Calculated properties

| Crystal | Space group | Theory | Result |
|---|---|---|---|
| SrCa2Ag3 | P4/mmm, no. 123 | DFT-r2SCAN | nearest neighbours (Ca–Ag) 3.16 Å; nearest neighbours (Sr–Ag) 3.39 Å |
| ScNi3 | P63/mmc | DFT-r2SCAN | nearest neighbours (Ni–Ni) 2.45 Å; nearest neighbours (Sc–Ni) 2.64 Å |
| Mg16RhAl12 | R3m | DFT-r2SCAN | nearest neighbours (Mg–Rh) 2.56 Å; nearest neighbours (Al–Al) 2.61 Å; nearest neighbours (Mg–Al) 2.85 Å; nearest neighbours (Mg–Mg) 2.93 Å |
| Cr4AlB6 MAB phase | - | DFT-r2SCAN | nearest neighbours (B–B) 1.70 Å; nearest neighbours (Cr–B) 2.14 Å; nearest neighbours (Al–B) 2.22 Å |
| WRh2 | Pnma, no. 62 | DFT-r2SCAN | nearest neighbours (W–Rh) 2.66 Å |
| Y2CSb | P63/mmc, no. 194 | DFT-r2SCAN | nearest neighbours (Y–C) 2.52 Å; nearest neighbours (Y–Sb) 3.22 Å |
| HfTiCBr2 | P3m1, no. 156 | r²SCAN+rVV10 | nearest neighbours (Ti–C) 2.22 Å; nearest neighbours (Hf–C) 2.27 Å; nearest neighbours (Ti–Br) 2.65 Å; nearest neighbours (Hf–Br) 2.76 Å |
| SrFe2Al10 | Cmcm, no. 63 | DFT-r2SCAN | nearest neighbours (Fe–Al) 2.54 Å; nearest neighbours (Al–Al) 2.57 Å; nearest neighbours (Sr–Al) 3.17 Å |
| Zn2OsCl8 | P-1, no. 2 | r²SCAN+rVV10 | nearest neighbours (Os–Cl) 2.31 Å; nearest neighbours (Zn–Cl) 2.31 Å |
| RbIn5I6 | C2/m, no. 12 | r²SCAN+rVV10 | nearest neighbours (In–I) 3.42 Å; nearest neighbours (Rb–I) 3.55 Å |
| K2HgSe | Fm-3m, no. 225 | r²SCAN+rVV10 | nearest neighbours (K–Hg) 3.40 Å; nearest neighbours (K–Se) 3.40 Å |
| Ca2CrRuO6 | P21/c, no. 14 | r²SCAN+U | nearest neighbours (Ru–O) 1.95 Å; nearest neighbours (Cr–O) 1.96 Å; nearest neighbours (Ca–O) 2.32 Å |
| C17H16HgO2S2 | P21 | r²SCAN+rVV10 | nearest neighbours (H–C) 1.08 Å; nearest neighbours (C–O) 1.25 Å; nearest neighbours (C–C) 1.38 Å; nearest neighbours (C–S) 1.73 Å; nearest neighbours (Hg–C) 2.07 Å |
| Sr3Mg7Sn4 | C2/m, no. 12 | DFT-r2SCAN | nearest neighbours (Mg–Sn) 2.90 Å; nearest neighbours (Sr–Sn) 3.44 Å |
| Ti2CoNi | P4/mmm | DFT-r2SCAN | nearest neighbours (Ti–Co) 2.58 Å; nearest neighbours (Ti–Ni) 2.59 Å |
| Mg6ZnGa2 | Immm, no. 71 | DFT-r2SCAN | nearest neighbours (Mg–Ga) 2.79 Å; nearest neighbours (Mg–Zn) 2.79 Å |